DFT results

Formula	Case	Theory	Remark	⁷¹Ga quadrupolar coupling constant C_Q [MHz]
amorphous phase of InGaZnO4 (270 K/ps quench)	Ga atom (bonded to 5 O; 3.83 Å from the defect) at an O vacancy (charge 0; the missing O was bonded to 1 In, 2 Ga and 1 Zn; nearest metals In at 1.2 Å, Ga at 1.7 Å, Ga at 2.3 Å, Zn at 2.6 Å and In at 3.6 Å)	HSE06 on r2SCAN geometries	such values missed their lab check; a learned potential made the glass	15.5